Crystal & Symmetry & Case & Theory & Remark & Result \\
\hline
ordered CdTe0.75Se0.25 & R3m & Se-site N & DFT-HSE06 & further charges may be stable & (−/0) CTL above the VBM 0.07 eV; (−/0) CTL below the CBM 1.12 eV \\
foordite (SnNb2O6) & - & O-site N, on the 8f position with (x, y, z) = (0.22, 0.06, 0.35) & r2SCAN with HSE06 band edges & further charges may be stable & (−/0) CTL above the VBM 0.44 eV \\